{"formula": "InCuSiGeO6", "sg": "R3, No. 146", "xc": "AM05", "density of states within about 0.4 eV of the Fermi level [states/eV per atom]": 0.622}
{"formula": "HfSe3", "sg": "P21/m", "xc": "LDA", "density of states within about 0.4 eV of the Fermi level [states/eV per atom]": 0.240}